First-principles data

crystal, symmetry, case, functional, remark, surface energy [J/m2]
Cr2VBO6, Pnma, (010) surface, r2SCAN meta-GGA, -, 1.57
TaCu3Po3Se(11-20) surface, "R3m, rhombohedral", -, r2SCAN meta-GGA, -, 0.49
ScCo2Sb, Fm-3m, (221) surface, r2SCAN meta-GGA, -, 1.76
ZrTi3O8(011) surface, "C222, orthorhombic", -, r2SCAN meta-GGA, -, 1.00
Sc2W5O2(001) surface, "I4/mmm, tetragonal", -, r2SCAN+rVV10, -, 1.20
antimony triazide(100) surface, "P-1, triclinic", -, r2SCAN+rVV10, -, 0.18
HfZr2Ge, P42/n, (310) surface, r2SCAN meta-GGA, -, 1.93
CaBiO2Cl(001) surface, "I4mm, tetragonal", -, r2SCAN+rVV10, -, 0.50
FeNiAl2(100) surface, "P4/mmm, tetragonal", -, r2SCAN meta-GGA, -, 2.09
TaNb, P42/mmc, (112) surface, r2SCAN meta-GGA, -, 2.49
KHgF3, Pnma, (010) surface, r2SCAN meta-GGA, -, 0.32
Lu2Mn2O7(111) surface, "Fd-3m, cubic", -, r2SCAN meta-GGA, may be polar, 1.58
chalcopyrite copper gallium diselenide(111) surface, "I-42d, tetragonal", -, r2SCAN meta-GGA, may be polar, 0.59
LiZnBeAlSe4(230) surface, "Pc, monoclinic", -, r2SCAN+rVV10, perhaps lowered by a distortion, 0.55
Na2Sn2W3O12(111) surface, "I2_13, cubic", -, r2SCAN meta-GGA, perhaps lowered by a distortion, 0.37
cubic double perovskite BYNO(100) surface, -, -, r2SCAN meta-GGA, -, 1.09
HfFeSi2(110) surface, "Pbam, orthorhombic", -, r2SCAN meta-GGA, -, 1.91
Ag2HgSiO4(111) surface, "Fmm2, orthorhombic", -, r2SCAN+rVV10, -, 0.76
Sc3Al5O12(100) surface, "Ia-3d, cubic", different surface termination, r2SCAN meta-GGA, may be polar, 2.57
La2WO6(112) surface, "I4_1/acd, tetragonal", -, r2SCAN meta-GGA, -, 0.74
CdZnSn2N4, Pc, (010) surface, r2SCAN+rVV10, -, 1.73
NaBa2SrCaB3N6, C2/m, (13-1) surface, r2SCAN meta-GGA, may be polar, 1.06
Cs4Li4Cu2Ga2Se5S3(31-2) surface, "C2, monoclinic", -, r2SCAN meta-GGA, -, 0.35
chalcopyrite lithium indium telluride(110) surface, -, -, r2SCAN+rVV10, -, 0.43